Calculated properties

According to GGA-PBEsol, Ni at the Σ17 (410)[001] symmetric tilt grain boundary in fcc Cu (one solute atom per 0.79 nm²) (remark: the same calculation in r2SCAN missed its lab check) has a segregation energy from a substitutional site in bulk Cu (negative if bound) (most stable site) of 0.01 eV.